Simulation summary

DFT (PBEsol) predicts that the tin lead selenide SnPbSe2 (R-3m, #166) (ε_biax = -2.4% in the (10-10) plane) has a strain-induced change in total energy of 8.966 meV per atom and a half-trace of the in-plane stress tensor (compression negative) of -2.203 GPa.
rev-vdW-DF2 predicts that Al4PBi2Sb (Pmm2) has an atomic volume of 29.1 Å³ per atom.
DFT (r2SCAN) predicts that the lead zirconium tin oxide Pb3Zr2SnO9 (P4/mmm, #123) (at a pressure of 4 GPa) has an atomic volume of 13.8 Å³ per atom.
HSE06@PBE gives Al6As3PSb2 (Pmm2, #25) (-2.4% uniaxial strain parallel to [010]) a calculated energy gap of 1.25 eV.
revTPSS gives ordered GeS0.5Se0.5 (Pmn21, #31) a hole eff. mass (directional harmonic avg.) of 0.358 m_e.
DFT (r2SCAN) gives YAl2Ge2 (P-3m1) (remark: doubtful: it includes the strain energy of another functional's geometry) a formation enthalpy of -0.49 eV atom⁻¹.
DFT (PBEsol) predicts that Al3In3N4P2 (Cm, #8) (using the Ga3Al3N4P2 cell parameters) has a DOS within ~0.4 eV of EF of 0.066 states/eV per atom.
PBE0@PBE gives a sheet of gallium telluride GaTe (strained -1% along both in-plane axes) a VBM depth below vacuum of 5.54 eV.